Within PBEsol, Si<sub>5</sub>CGe<sub>4</sub> (I-4) is found to have a formation energy per atom of 0.1 eV atom⁻¹. the Hf-Pd-Cu-In compound HfPdCuIn (F-43m) was studied in MS-B86bl, where its N(E) within ~0.4 eV of E<sub>F</sub> equals 0.384 states/eV per atom.